At the a mean-field microkinetic model on r2SCAN+rVV10//rev-vdW-DF2 (worse than guessing on published processes) level, thermal ALD of PtSi on Si-terminated PtSi(011) (axes b < a < c) from PtCl2(CO)2, then SiCl4, then H2 (doses: 10 Pa for 2 s then 100 Pa for 10 s then 100 Pa for 10 s, with 5 s purges) (remark: this model missed its lab check; growth from the precursor alone may be false; the model has no sink for the precursor's carbon, so any that stays limits growth; some by-products' volatility is assumed; saturation is unsure, as dense layers rebuild the surface; no growth of PtSi, with solid C favoured; that may be false, as this functional puts deposition too far uphill) shows a net Pt GPC at 100 °C of 0.00 atoms/nm² and a net Si GPC at 100 °C of 0.00 atoms/nm².